r2SCAN meta-GGA predicts that a Ga atom (neighbours O at 1.85, 1.85 and 1.95 Å; H at 1.54 Å; nearest metal In at 2.95 Å; 1.54 Å from the defect) at an O vacancy holding one H (charge -1; as H on metal; the missing O was bonded to 1 In and 2 Ga; nearest metals In at 1.8 Å, Ga at 2.0 Å, Ga at 2.2 Å, Ga at 3.3 Å and Ga at 3.5 Å) in amorphous InGaO_x (In/Ga = 1/5) (remark: not checked against measurements; a learned potential made the glass; metals trap two of the electrons, and in HSE06 such forms are almost never as stable as charge +1; without the cell's charged background, about 0.2 eV higher per unit of positive charge; with the core hole its sign may differ) has an initial-state Ga 1s core-level binding energy shift relative to the Ga average in the defect-free film of -0.22 eV and a Ga 1s BE shift (initial state only, same atom, defective minus pristine) of -0.22 eV. r2SCAN meta-GGA gives a Ga atom (neighbours O at 1.81, 1.82 and 1.89 Å; H at 1.65 Å; nearest metal In at 3.30 Å; 1.65 Å from the defect) at an O vacancy holding two H (charge 0; as two H on metals; the missing O was bonded to 2 In and 1 Ga; nearest metals Ga at 1.9 Å, In at 2.0 Å, In at 2.1 Å, In at 3.4 Å and In at 3.8 Å) in amorphous In-Ga oxide (In:Ga = 2:1) (remark: not checked against measurements; a learned potential made the glass; the structure isn't a minimum in HSE06; includes a lasting rearrangement of the glass; with the core hole its sign may differ) an initial-state Ga 1s core-level binding energy shift relative to the Ga average in the defect-free film of -0.03 eV and a Ga 1s BE shift (initial state only, same atom, defective minus pristine) of -0.06 eV.